DFT results

With PBEsol, we obtain for monoclinic K2CdBr4 (space group C2/m) a static relative permittivity of 8.7.

With PBEsol, we obtain for LiHfRhGe (space group F-43m) a static relative permittivity of 26.9.

With r2SCAN, we obtain for rhombohedral BeCdZn2Se4 (space group R3m) a static relative permittivity of 9.5.

With PBEsol, we obtain for orthorhombic CaPbTi2O6 (space group Pmm2) (remark: doubtful: two programs disagree under PBEsol) a static relative permittivity of 25.8. As measured, Ca0.50Pb0.50TiO3 (alloy) has a static permittivity of 525 (298 K, approximate, ~80 nm thick polycrystalline film).

Calculations on AlN (space group Fm-3m) with PBEsol yield a static relative permittivity of 18.1. In the lab, AlN (wurtzite, P63mc) shows a static permittivity of 9.14 (average).

With PBEsol, we obtain for hexagonal KTlO2 (space group P6_3/mmc) (fixed KInO2 cell) (remark: doubtful) a static relative permittivity of 11.3.

With r2SCAN, we obtain for cubic LiTiRhPb (space group F-43m) (external pressure of 5 GPa) a static relative permittivity of 32.5.

Calculations on monoclinic Sc2LaBiO6 (space group Cc) with PBEsol yield a static relative permittivity of 36.2.